Calculated properties

crystal; system; method; remark; initial-state Zr 3d core-level binding energy shift relative to the pristine crystal for an atom 2.8 Å from the defect center [eV]; initial-state Zr 3d core-level binding energy shift relative to the pristine crystal for an atom 5.4 Å from the defect center [eV]
monoclinic ZrO2; Ge–Ge complex (GeZr–GeZr), charge state 0; r²SCAN; such values missed their lab check, which had only other elements; 0.03; 0.25